Crystal & System & Method & Remark & Surface energy γ (mean of both faces, relative to the crystal and free O2 at 0 K) [J m-2] & Relative energy (references: bulk monoclinic P21/c and free O$_2$, 0 K) [meV per cation] & ΔE$_{bulk}$ of the parent phase relative to the m-phase (P21/c) [meV per cation] & Reaction energy per O added to the bare film as a peroxide from O$_2$ (negative if favourable) [eV] & Absolute difference in E$_{vac}$ between the top and bottom surfaces [eV] & ΔIP vs. bare film (bulk VBM reference, mean of both surfaces) [eV] \\
\hline
a free-standing (112) film of 8 cation layers cut from tetragonal (P42/nmc) ZrO2 & indexed on a 3.6 × 3.6 × 5.2 Å cell, with 3 × (O added as a peroxide) on each face per 37 Å² cell & r²SCAN+rVV10 & not checked against measurements & 2.23 & 704.3 & 60.9 & 0.222 & 0.00 & 2.45 \\